Simulation summary

Y3Pd9B2 (P4/mmm); r2SCAN meta-GGA; volume per atom 16 Å3/atom
Li2Al2SiS6 (Cc); r2SCAN meta-GGA; net magnetic moment μ 0.0 μ_B/atom
In2AsSeBr (#31); r2SCAN meta-GGA; electronic part of the relative permittivity at the r²SCAN level 6.03
Li3Pb2 (#123); r2SCAN meta-GGA; enthalpy of formation -0.3 eV per atom
SrPb5Sn2 (#139); GGA-PBEsol; volume per atom 29 Å3/atom
PdBeAs (#216); linear response in PBEsol; electron-phonon coupling constant λ 1.00
Li2MnP2 (P-3m1); r2SCAN meta-GGA; calculated energy gap 0.0 eV
SrGa2 (#191); phonons alone in r2SCAN, at 300 K; mean free path of conduction electrons at 300 K with the r2SCAN meta-GGA 8.2 nm
Rb2Be2Si2O7 (Pnn2); r2SCAN meta-GGA; maximum electromechanical coupling coefficient k_t² 0.0 %; largest e_33 over all crystal orientations 0.05 C/m2; maximum effective transverse piezoelectric coefficient e31,f 0.05 C/m2; highest thin-film figure of merit for energy harvesting (e31,f²/ε) 0.0 GPa; hydrostatic piezoelectric charge coefficient 1.0 pC/N; minimum principal converse piezoelectric coefficient d with the field along the polar axis 0.0 pC/N
Li2ZnGe (#216); r2SCAN meta-GGA (remark: without LO-TO splitting); highest-frequency Γ mode without LO–TO splitting 376 cm^-1
CsGe2SiP3 (#26); HSE06 hybrid DFT; calculated lowest direct bandgap 2.19 eV
ordered K0.5Na0.5Al2Ge (#129); r2SCAN meta-GGA; net magnetic moment μ 0.0 μ_B/atom
HgCl2 (#166); r2SCAN+D4; enthalpy of formation -0.8 eV per atom [lab value: HgCl2 (HgCl2 type, Pnma): formation enthalpy = -55 kcal/mol (298 K)]
SrRh2Zn2 (I4/mmm); r2SCAN meta-GGA; volume per atom 19 Å3/atom
RbNa2Au3P2 (R-3m); r2SCAN+rVV10; frequency of the softest optical mode at the Brillouin-zone center 27 cm^-1; wavenumber of the highest vibrational mode at the Brillouin zone center with TO–LO splitting 357 cm^-1
double perovskite Sr2ScSbO6 (#14), temperature: 300; r2SCAN meta-GGA; maximum directional lattice thermal conductivity at 300 K from the Boltzmann transport equation with r2SCAN 3.80 W/mK; average LTC at 300 K excluding isotope scattering, from r2SCAN Boltzmann transport calculations 3.47 W/mK; Γ_4ph/Γ_total of heat-carrying phonons at 300 K (r2SCAN, BTE) 13 %; phonon mean free path at 50% cumulative lattice thermal conductivity at 300 K (BTE, r2SCAN) 17.6 nm
CaCdGe2N4 (#82); a calculation of effective masses (r2SCAN on HSE06's structure, without spin-orbit coupling); average hole effective mass (r2SCAN) 2.49 m0; DOS effective mass of electrons m_de 0.20 m0; electron effective mass in the lightest direction 0.20 m0; maximum directional electron effective mass 0.21 m0; splitting between the lowest and next conduction bands at the conduction band minimum 2.19 eV; hole density-of-states effective mass 8.04 m0
LaTcSi (#129); r2SCAN meta-GGA; net magnetic moment μ 0.0 μ_B/atom
Pt2HgTe (#187), element: Te; PET-OMAD, harmonic (on a structure that the potential relaxed and DFT didn't); MLIP-predicted lowest ω_opt(Γ) (< 0 if imaginary) 87 cm^-1; maximum phonon frequency at Γ from a machine-learned interatomic potential (no NAC) 173 cm^-1; minimum phonon frequency over cell-doubling q-points with a machine-learned interatomic potential (negative values denote imaginary frequencies) 33 cm^-1; imaginary soft-mode frequency from an ML potential (most negative value, 0 if none) 0 cm^-1; highest phonon frequency from a machine-learned interatomic potential 187 cm^-1; MLIP-predicted mean phonon wavenumber 101 cm^-1
ilmenite AgSbO3 (R-3); r2SCAN+rVV10 with independent particles and HSE06's gap, where absorption reaches 1 per μm (remark: 0.59 eV above the gap); E(α = 1 μm⁻¹) 2.38 eV
BaCdAsI (#164); r2SCAN+rVV10; net magnetic moment μ 0.0 μ_B/atom
TlNbF6 (#148); HSE06 hybrid DFT; calculated energy gap 5.0 eV
NaIrB (#129); r2SCAN meta-GGA; total solar absorptance of a smooth, flat surface 60 %; −ε_1/ε_2 at 633 nm 0.00; reflectance at 633 nm 26 %; visible light transmission (VLT) at 10 nm film thickness 62 %; difference in reflectivity between polarization directions at a wavelength of 633 nm 18 points; ratio of the second-largest to the largest principal plasma energy 1
BaCu2Ge2 (I4/mmm); GGA-PBE; net magnetic moment μ 0.0 μ_B/atom